{"compound": "the fifth transition state in the aqueous cleavage of the Si-H bond of SiH2(NH2)-H (a cluster model of hydrogen-rich nitride or polysilazane) by F⁻", "system": "3 further explicit waters, etchant at 1 mol/L, associative path; at this point: 2 H transfers", "method": "B3LYP-D4/C-PCM", "length of the Si–H bond to the leaving group [Å]": 5.141, "imaginary-mode frequency νi (magnitude) [cm⁻¹]": 1324}
{"compound": "second transition state in the aqueous oxidation of the Si-H bond of Si(OH)-H on an edge of a ten-atom cage cut from silicon and capped with H, as on a (100) face (a cluster model of silicon) by ClO⁻", "system": "3 further explicit waters, etchant at 1 mol/L, multistep oxidation; at this point: H-O forms, Si-H breaks and O-Cl breaks", "method": "B3LYP-D4/C-PCM", "length of the Si–H bond to the leaving group [Å]": 1.565, "imaginary-mode frequency νi (magnitude) [cm⁻¹]": 399}
{"compound": "the gas-phase protolysis SiH(CH3)3 + H2 → SiH2(CH3)2 + CH4", "method": "ωB97X-D3(BJ)", "new Si–H bond length in the first product [Å]": 1.49, "Mayer bond index for the Si-H bond formed in the first product": 0.95, "partial atomic charge (Hirshfeld) on Si in product 1 [e]": 0.34, "length of the new hydrogen–carbon bond in the second reaction product [Å]": 1.10, "H–C Mayer bond order in the second product (new bond)": 1.00}
{"compound": "the first transition state in the aqueous cleavage of the Si-H bond of Si-H on the dimer of a nine-atom cage cut from Si(100) and capped with H (a cluster model of silicon) by F⁻", "system": "3 further explicit waters, etchant at 1 mol/L, associative path; at this point: Si-F forms", "method": "B3LYP-D4/C-PCM", "length of the Si–H bond to the leaving group [Å]": 1.483, "imaginary-mode frequency νi (magnitude) [cm⁻¹]": 114, "Si-F distance (forming bond) [Å]": 2.249, "angle between the forming bond and the leaving-group bond [deg]": 78}